Computed values

At the PET-OMat-S (machine-learned potential) level, a Mn substitutional on Ni (MnNi) in CoNiB₂ (C2/m) (1 out of 6) shows a substitution energy of -0.58 eV.

According to LDA, an ultrathin sheet of WS₂ (P6₃/mmc) (2L) has a cleavage energy of 0.20 J m-2.